First-principles data

Task: estimate the ωB97M(2)//PBE0-D3(BJ) result for the gas-phase reaction Cr(iPr-amd)3 + H2O → Cr(OH)(iPr-amd)2 + HiPr-amd (iPr-amd: N,N'-diisopropylacetamidinato) (remark: not checked against measurements).
Answer: reaction enthalpy ΔHr at T = 298 K 73.8 kJ/mol

Task: estimate the HSE06 on r²SCAN geometries result for a Zn atom (bonded to 5 O at 2.01 to 2.16 Å) (the lower in coupling of 2 such) in amorphous In-Ga-Zn-O (In:Ga:Zn = 1:3:6) (pristine, quenched model 4) (remark: such values missed their lab check; a learned potential made the glass).
Answer: nuclear quadrupole coupling constant C_Q of ⁶⁷Zn 14.2 MHz

Q: What does r²SCAN-D4//ωB97X-D3(BJ) give for the gas-phase dissociative ionization e⁻ + Ga(tBu)3 → Ga(tBu)2⁺ + tBu + 2 e⁻ (remark: not checked against measurements)?
A: The thermochemical threshold at 0 K is 7.79 eV.

Task: estimate the binary-encounter-Bethe (BEB) theory on Hartree-Fock orbitals with an ωB97M-V threshold result for gaseous HfEt (name: ethylhafnium) (remark: not checked against measurements; its ionization threshold is unsure; Hartree-Fock's electronic state may differ from DFT's).
Answer: σ_max (total electron-impact ionization) 12.2 Å² and electron energy at which the ionization cross section peaks 58 eV

Q: What does ωB97M-V/SMD//B3LYP-D4 give for Si–Cl bond cleavage by OH⁻ in aqueous solution in the Si(OSiH3)3-Cl cluster model of SiO2 with residual Cl (3 additional explicit water molecules, 1 M etchant, direct pathway without adduct formation) (remark: this method missed its lab check; the change with temperature is unreliable)?
A: The effective activation Gibbs energy at 80 °C (maximum rise above the lowest preceding minimum, reactants included) is 56.8 kJ/mol and the base-10 logarithm of the per-bond Eyring rate in s⁻¹ at 80 °C and an etchant concentration of 1 mol L⁻¹ is 4.5.

Task: estimate the HISS result for oxygen vacancy near the a-HfO2/a-InGaZnO4 interface (0.0 Å into the amorphous HfO2 from interface 1, at a site bonded to 2 Hf + 1 In + 1 Zn, Fermi level at the VBM of amorphous InGaZnO4, against O2 molecules) (remark: one site in one model; includes a wider rearrangement of the stack; not converged with the cell's size; a lower structure may be missing; not checked against measurements).
Answer: formation energy (q = +2) -4.73 eV

Task: estimate the a collision-limit estimate on ωB97M-V//PBE0-D3(BJ) with Lindemann falloff result for the gas-phase reaction Al(N(CH3)2)F2 → Al(CH3N)F2 + CH3 (remark: not checked against measurements).
Answer: log10 of the upper limit to the rate constant in s⁻¹ at 300 °C in 100 Pa of N2 -14.2

Q: What does r²SCAN+rVV10 give for rutile-type TiO2 with 1 Al on the Ti sublattice and 1 F on the O sublattice per 8-formula-unit cell (lowest-energy configuration found, (101) film coherently strained to RuO2, space group P1, ideal rutile axes) (remark: not checked against measurements; for one orientation of the dopants; undoped rutile TiO2 comes out much too soft; includes local shifts around the defects)?
A: The mean Ti polar displacement along the a axis is 0.010 Å, the average polar displacement of Ti along b is 0.012 Å, the avg. Ti polar shift ∥ c is 0.051 Å and the ionic contribution to the polarization based on formal charges is 9.0 μC cm⁻².

Task: estimate the PW6B95-D3(BJ)//ωB97X-D3(BJ) result for the oxidative addition reaction [Rh(acac)] + H2O → [RhH(acac)(OH)] in the gas phase (acac: acetylacetonate) (remark: the same calculation in ωB97M-V missed its lab check on activation energies; a ground state's spin is unsure).
Answer: ΔH‡ (298 K, triplet path, vs. separated reactants) 68.1 kJ/mol

Q: What does r²SCAN+rVV10//rev-vdW-DF2 give for atomic Br adsorbed on Si-terminated TaSi2(10-12) (remark: the same calculation in rev-vdW-DF2 missed its lab check on binding energies)?
A: The adsorption free energy in the harmonic approximation at 200 °C and 10 Pa is -2.28 eV, the adsorption free energy in the harmonic approximation at 300 °C and 10 Pa is -2.07 eV and the adsorption free energy in the harmonic approximation at 400 °C and 10 Pa is -1.86 eV.

Task: estimate the HSE06 result for the point defect Pt_{Hf} in ordered Hf0.5Zr0.5O2 (Pc) (ordered alloy, lowest-energy configuration for each charge state) (remark: not checked against measurements).
Answer: relaxation volume of the defect with charge 0 2.0 Å^3, slope of the defect formation energy versus biaxial strain in the (001) plane (tensile positive) for charge state 0 -28 meV/% and slope of defect formation energy vs. axial tensile strain, uniaxial stress in the [100] direction, q = 0 -44 meV/%

Task: estimate the HSE06 result for the point defect Al_{C} in C (Fd-3m) (charge 0, spin 1/2, about C3v symmetry, nucleus: C with 3 C at 1.50 to 1.52 Å and 1 Al at 1.77 Å, 2.92 Å from the atom with the most spin, mean of 3 alike).
Answer: carbon-13 contact hyperfine coupling 3.40 MHz, ¹³C anisotropic hyperfine parameter b (A∥ = a + 2b) 4.62 MHz, Voronoi spin population of the atom 0.032 electrons, spin-up minus spin-down s occupation in the atom's PAW sphere 0.001 electrons and spin-up minus spin-down p occupation in the atom's PAW sphere 0.022 electrons

Q: What does r²SCAN give for vacancy-assisted diffusion of substitutional silver on niobium sites in bcc Nb (path: the lowest for long-range travel)?
A: The migration barrier is 0.65 eV.

Task: estimate the r²SCAN result for an O atom (bonded to 3 In; 2.91 Å from the defect) at an O vacancy (charge +2; the missing O was bonded to 2 In and 1 Ga; nearest metals In at 2.2 Å, Ga at 2.3 Å, In at 2.6 Å, In at 3.0 Å and Ga at 3.4 Å) in amorphous In-Ga-Zn-O (In:Ga:Zn = 3:2:1) (remark: such values missed their lab check; a learned potential made the glass).
Answer: ¹⁷O quadrupolar coupling constant C_Q 4.50 MHz and quadrupole asymmetry parameter η 0.14

Q: What does r²SCAN ΔSCF on HSE06 geometries give for a Hf atom (bonded to 8 O at 2.03 to 2.75 Å; 3.7 Å into the amorphous HfO2 from the interface) in a stack of amorphous HfO2 film on amorphous InGaZn4O7 (remark: atoms' shifts narrowly missed their lab check; one small model of the interface; the frozen core made Hf's shifts 21% too large in test molecules)?
A: The Hf 4f CLS vs. mean BE inside a-HfO2 is 0.34 eV.

Q: What does harmonic transition-state theory on optB88-vdW//rev-vdW-DF2 give for the reaction SiH2I2* → SiHI2* + H* on Si-terminated HfSi(210) (axes b < c < a) (remark: the same calculation in rev-vdW-DF2 missed its lab check on barriers; it probably has a faster way to split)?
A: The 200 °C forward rate constant, log10(k/s⁻¹) is 11.3, the 300 °C forward rate constant, log10(k/s⁻¹) is 11.6, the 400 °C forward rate constant, log10(k/s⁻¹) is 11.9 and the common logarithm of the reaction probability per molecule striking the surface from the gas at 300 °C is 0.0.

Task: estimate the RPBE ΔSCF on r²SCAN+rVV10 geometries result for an O atom (bonded to H and C, and to Ru of the surface) of intact adsorbed iPrOH on clean Ru(0001) surface (coverage = 0.99/nm2).
Answer: O 1s core-level binding energy (CLBE, Fermi-level reference, aligned to one measured peak) 532.77 eV

Q: What does r²SCAN+rVV10 give for a surface W atom (bonded to 10 W, and to F of the adsorbate; 0.1 Å above the adsorbate-free surface's top heavy atom; one of 3 alike) beside intact adsorbed HfF4 on clean W(110) surface (coverage = 0.88/nm2)?
A: The minimum W–W bond length is 2.71 Å, the longest W–W bond length is 3.22 Å and the r(W_surf–F_ads) is 2.16 Å.

Q: What does r²SCAN give for a Zn atom (bonded to 4 O; 3.73 Å from the defect) at interstitial H (charge -1; as a hydroxyl; nearest metals Ga at 2.3 Å, Zn at 2.3 Å, Zn at 2.4 Å, Zn at 2.6 Å and Zn at 2.7 Å) in amorphous gallium zinc oxide with an atomic Ga:Zn ratio of 1:2 (remark: not checked against measurements; a learned potential made the glass; metals trap two of the electrons, and in HSE06 such forms are almost never as stable as charge +1; includes a lasting rearrangement of the glass; without the cell's charged background, about 0.2 eV higher per unit of positive charge; with the core hole its sign may differ)?
A: The Zn 1s binding energy shift in the initial-state approximation, relative to the Zn mean in the pristine film is -0.71 eV and the Zn 1s BE shift (initial state only, same atom, defective minus pristine) is -0.53 eV.

Task: estimate the ωB97M-V//ωB97X-D3(BJ) result for the exit-channel complex of the gas-phase HfCl4 + SiH2Cl2 → Hf(SiHCl2)Cl3 + HCl silylation (total electron spin 0) (remark: not checked against measurements).
Answer: relative enthalpy at 298 K (vs. separated reactants) 160.3 kJ/mol

Q: What does HSE06 on r²SCAN geometries give for a Ga atom (bonded to 4 O; 3.65 Å from the defect) at an O vacancy (charge 0; the missing O was bonded to 2 Ga and 2 Zn; nearest metals Ga at 1.5 Å, Zn at 1.8 Å, Zn at 1.9 Å, Ga at 2.4 Å and Zn at 3.5 Å) in a-InGaZnO4 model prepared by cooling at 3 K/ps (remark: such values missed their lab check; a learned potential made the glass)?
A: The gallium-71 quadrupolar coupling C_Q is 4.3 MHz.

Task: estimate the scalar-relativistic ωB97M-V result for the isolated neutral Ni–Pt diatomic system (zero of energy at infinitely separated atoms, lowest electronic state obtained) (remark: not checked against measurements; lacks spin-orbit coupling, which matters here).
Answer: interaction potential at an internuclear distance of 1 Å 154.7 eV, interaction potential at an internuclear distance of 1.1 Å 95.01 eV, interaction potential at an internuclear distance of 1.2 Å 58.58 eV, interaction potential at an internuclear distance of 1.3 Å 35.98 eV, interaction potential at an internuclear distance of 1.4 Å 21.71 eV and interaction potential at an internuclear distance of 1.5 Å 12.50 eV

Task: estimate the scalar-relativistic ωB97M-V result for the isolated neutral K–Se diatomic system (zero of energy at infinitely separated atoms, lowest electronic state obtained) (remark: not checked against measurements).
Answer: interaction potential at an internuclear distance of 0.2 Å 11803.6 eV, interaction potential at an internuclear distance of 0.25 Å 7206.5 eV, interaction potential at an internuclear distance of 0.3 Å 4681.4 eV, interaction potential at an internuclear distance of 0.35 Å 3218.8 eV, interaction potential at an internuclear distance of 0.4 Å 2318.0 eV and interaction potential at an internuclear distance of 0.45 Å 1689.0 eV

Task: estimate the ωB97M-V//ωB97X-D3(BJ) result for the gas-phase dissociation AsCl2(NCO)⁺ → AsCl2 + NCO⁺ (remark: not checked against measurements).
Answer: dissociation energy (T = 0 K) 4.65 eV

Q: What does PBEsol give for Ti3SiC2 MAX phase (remark: not checked against measurements)?
A: The resistivity–mean free path product for transport along a, constant-λ approximation is 15.6 ×10⁻¹⁶ Ω m², the ρλ along the c axis at constant λ is 14.9 ×10⁻¹⁶ Ω m² and the ρλ averaged over directions at constant λ is 15.3 ×10⁻¹⁶ Ω m².

Q: What does r²SCAN give for the (0001) surface of WC (P-6m2) (WC-type structure, 17.0 Å slab, with a stepped cut in a cell of 5.82 × 5.82 Å at 60°, on one of the slab's two faces, for the outermost C atom)?
A: The Bader charge is -0.79 e and the nearest-neighbour C-C distance is 1.377 Å.

Q: What does one-shot HSE06 on r²SCAN+rVV10 orbitals and geometries give for a free-standing (111) film of 5 cation layers cut from polar orthorhombic (Pca21) ZrO2 (polar axis c, bare) (remark: not checked against measurements; includes the effect of the field from its faces' net charge)?
A: The surface excess energy per unit area relative to the parent crystal, averaged over both sides is 1.245 J/m^2 and the energy with respect to the bulk monoclinic (P21/c) phase is 418.1 meV per cation.

Task: estimate the HSE06 result for defect complex of an oxygen vacancy and an added sulfur atom near the a-Al2O3/a-InGa3Zn2O8 heterointerface (0.3 Å deep in a-InGa3Zn2O8, measured from interface 1) (remark: one site in one model).
Answer: spin-only total magnetic moment of the supercell, charge state +3 1 μ_B, d(S–O), shortest bond of the S atom, q = +3 1.589 Å, atomic charge of S in the intrinsic atomic orbital basis, charge state +3 0.55 e and highest Hirshfeld atomic spin density, on S, q = +3 0.61 μ_B

Q: What does r²SCAN give for an O atom (bonded to 1 In, 1 Ga and 1 Zn; 3.17 Å from the defect) at an O vacancy (charge +2; the missing O was bonded to 3 In and 1 Zn; nearest metals In at 2.4 Å, In at 2.5 Å, In at 2.6 Å, Zn at 2.8 Å and In at 3.5 Å) in amorphous In-Ga-Zn-O (In:Ga:Zn = 3:1:2) (remark: not checked against measurements; a learned potential made the glass; without the cell's charged background, about 0.2 eV higher per unit of positive charge; with the core hole its sign may differ)?
A: The O 1s binding energy shift in the initial-state approximation, relative to the O mean in the pristine film is 0.17 eV and the O 1s BE shift (initial state only, same atom, defective minus pristine) is 0.16 eV.

Task: estimate the r²SCAN with semicore states result for an O atom (bonded to 2 In and 1 Ga at 2.02 to 2.07 Å) in amorphous indium gallium oxide with an atomic In:Ga ratio of 1:2 (pristine, quenched model 1) (remark: such values missed their lab check; a learned potential made the glass).
Answer: ¹⁷O quadrupolar coupling constant C_Q 5.34 MHz

Task: estimate the DD-PBE0 on HSE06 geometries result for the S_{Si}–V_{Si} complex in diamond cubic Si (charge -1, spin 1/2, about Cs symmetry, nucleus: Si with 3 Si at 2.36 to 2.43 Å, with the most spin, mean of 2 alike) (remark: sensitive to the k-mesh; rough, as it's sensitive to the k-mesh; the isotropic part lacks core polarization).
Answer: Fermi-contact hyperfine coupling a for silicon-29 -465 MHz and silicon-29 dipolar hyperfine coupling constant (A∥ − A_iso)/2 -17.7 MHz

Q: What does scalar-relativistic r²SCAN give for the isolated neutral Sn–Ta diatomic system (pair potential normalized to the Coulomb repulsion of the bare nuclei, lowest electronic state obtained) (remark: not checked against measurements)?
A: The screening function of the repulsive pair potential at 0.4 Å is 0.0615, the screening function of the repulsive pair potential at 0.45 Å is 0.0476, the screening function of the repulsive pair potential at 0.5 Å is 0.0375, the screening function of the repulsive pair potential at 0.6 Å is 0.0244, the screening function of the repulsive pair potential at 0.7 Å is 0.0163 and the screening function of the repulsive pair potential at 0.8 Å is 0.0109.